Calculated properties

We ran DD-r2SCAN on the vacancy-Be pair (Va_Al–Be_Al) in wurtzite aluminum nitride (total magnetic moment 2 μB for q = +2 and 1 μB for q = +1) (remark: the same atoms are lower as another defect; such values missed their lab check) and found that its classical (Franck-Condon) emission energy for radiative electron capture at charge +2 is 4.42 eV, its E_abs for electron photoemission to the conduction band from q = +1 (vertical) is 6.06 eV, its vertical emission energy for radiative hole capture at charge state +1 is 0.59 eV and its vertical absorption energy for exciting a valence band electron to the defect at charge +2 is 2.23 eV. When a native O interstitial in monoclinic hafnia (space group P2_1/c, No. 14) (total magnetic moment 1 μB for q = -1 and 0 μB for q = -2) is calculated with DD-r2SCAN (remark: one charge is never the lowest (negative U); the host also self-traps holes; such values missed their lab check), the vertical emission energy for radiative hole capture at charge state -2 is 0.95 eV and the vertical absorption energy for exciting a valence band electron to the defect at charge -1 is 4.55 eV.